When a C atom (in C2H4O2; bonded to 3 H and C) of reacted acetic acid (turned into C3H7O2 (with CH3 from the slab, on Si)) on amorphous SiO2 with 2.1 OSiMe3 and 2.1 OH per nm² (θ = 0.69 nm⁻²) is calculated with PBEsol ΔSCF on r2SCAN+rVV10 geometries (remark: not checked against measurements; one small patch, and a learned potential made the glass; the surface is metastable, as it has a lower form; other products may be lower), the core-level C 1s binding-energy shift (relative to C bonded to 3 H and C in gaseous AcOH) is -1.90 eV.